First-principles data

With r2SCAN, we obtain for an P atom inserted into amorphous W4N (initial guess: largest voids, structure relaxed, mean across sites) (remark: a learned potential made the glass) a Bader charge of P at its equilibrium site of -1.10 e, a QTAIM atomic volume of P at the equilibrium position of 14.8 Å3, a local moment on the P atom at its resting site of 0 μ_B and a nearest-neighbor distance of P in the relaxed structure of 2.35 Å.